{"compound": "Ca(IO3)2", "space_group": "P-3", "method": "r2SCAN+rVV10", "calculated band gap [eV]": 4.07}
{"compound": "Cs5S2Cl", "space_group": "P21/c", "method": "HSE06", "calculated band gap [eV]": 3.08}
{"compound": "half-Heusler BiPtLa", "method": "r2SCAN", "calculated band gap [eV]": 0.00}
{"compound": "CeNi2Cu2Al", "space_group": "Cmmm", "method": "r2SCAN", "calculated band gap [eV]": 0.00}
{"compound": "RbF3", "space_group": "R-3m", "method": "r2SCAN", "calculated band gap [eV]": 2.81}
{"compound": "CsBaTa2S6", "space_group": "C2", "method": "r2SCAN", "calculated band gap [eV]": 0.07}
{"compound": "tetragonal LiRb₃O₂", "space_group": "No. 136", "method": "r2SCAN", "calculated band gap [eV]": 1.84}
{"compound": "Dion–Jacobson Ta₃Ca₂RbO₁₀", "method": "HSE06", "calculated band gap [eV]": 3.68}
{"compound": "Li2BeIrO4", "space_group": "P4/nmm", "method": "r2SCAN", "calculated band gap [eV]": 0.90}
{"compound": "Sc3AlO6", "space_group": "R3", "method": "PBE", "calculated band gap [eV]": 4.36}
{"compound": "orthorhombic AgTlS", "space_group": "No. 62", "method": "HSE06", "calculated band gap [eV]": 1.37}
{"compound": "Bi2Pt2O7", "space_group": "Fd-3m", "method": "HSE06", "calculated band gap [eV]": 2.10}
{"compound": "tetragonal PdRb₃F₅", "space_group": "No. 127", "method": "HSE06", "calculated band gap [eV]": 4.71}
{"compound": "tetragonal NiTa₂B₂H", "space_group": "No. 127", "method": "r2SCAN", "calculated band gap [eV]": 0.00}
{"compound": "LuHfTaO6", "space_group": "C2/c", "system": "start: r²SCAN", "method": "GW (G0W0@r2SCAN)", "calculated band gap [eV]": 6.17}
{"compound": "monoclinic CsPH₂", "space_group": "No. 4", "method": "r2SCAN", "calculated band gap [eV]": 2.29}